Simulation summary

1. TaNbO5 [P21/m]: DFT (PBE) electron band mass 0.58 m₀
2. In2GaAl3As6 [P3m1]: DFT (PBE) cell volume per atom 25 Å³/atom
3. AlTaZrC [P-3m1]: PET-OMat-S (machine-learned potential) Hill shear modulus 97.09 GPa, Young's modulus (Voigt–Reuss–Hill average) 237.8 GPa, elastic tensor component C11 264.7 GPa, elastic tensor component C12 77.07 GPa, elastic tensor component C13 86.97 GPa, elastic tensor component C33 263.1 GPa
4. ordered Hf0.5Ti0.5Se2 [Pc]: DFT (PBEsol) cell volume per atom 21 Å³/atom
5. Ge2Sc2Te5 [P3m1]: vdW-DF-cx cell volume per atom 28 Å³/atom
6. HfTaSe4 [P2/m]: r2SCAN+rVV10 (remark: doubtful: it includes the strain energy of another functional's geometry) E_form -1.2 eV/atom
7. Ga3PSb2 [Imm2]: PBE0 theoretical min. direct gap 1.698 eV
8. GaS [F-43m]: PBE+D3(BJ) D(EF) 0.841 states/eV per atom, mean Fermi velocity ⟨vF⟩ 3.600 10⁵ m/s, relative energy vs. the R-3m polymorph 463.5 meV atom⁻¹
9. Na6S2O8FCl [Fm-3m]: PBE+D4 E_form -2.0 eV/atom
10. PaCl4 [I41/amd], on the lattice of PaBr4: DFT-LDA maximum spin magnetic moment on a single atom 1.006 Bohr magnetons
11. AlSc2YN4 [Cm], (100) plane strained biaxially by +0.75%: DFT-LDA (remark: doubtful: the gap is so narrow that the bands may be inverted) mh* (harmonic average over directions) 0.456 m₀
12. Al5Ta [R-3c], uniaxial strain ε = +0.75% along [0001]: DFT (PBE) (remark: doubtful) strain energy 0.782 meV atom⁻¹